DFT-r2SCAN run on HfIr (space group Pmma) finished: ρ_calc = 17.68 g cm⁻³, mean nearest-neighbor separation = 2.792 Å, a = 4.650 Å, unit-cell parameter b = 3.047 Å, lattice constant c = 4.916 Å, average distance from the Hf site to its 12 nearest neighbors = 2.946 Å
DFT-r2SCAN run on Li4Rb2KCsTe4 (space group I4mm, No. 107) finished: ρ_calc = 3.712 g cm⁻³, mean nearest-neighbor separation = 3.139 Å, a = 7.010 Å, lattice constant c = 16.04 Å, average distance d_avg from Cs to the 14 nearest atoms = 3.962 Å, average distance d_avg from K to the 14 nearest atoms = 3.901 Å
DFT-PBEsol run on Ge4SSe2Te (space group P4mm, No. 99) finished: ρ_calc = 5.623 g cm⁻³, mean nearest-neighbor separation = 2.601 Å, a = 3.974 Å, lattice constant c = 11.37 Å, mean first-shell distance ⟨R⟩ for the Ge site = 2.807 Å
DFT-r2SCAN run on Ni2BaAs2 (space group P-3m1, No. 164) finished: ρ_calc = 6.535 g cm⁻³, mean nearest-neighbor separation = 2.470 Å, a = 3.969 Å, lattice constant c = 7.536 Å, average distance from the Ba site to its 6 nearest neighbors = 3.262 Å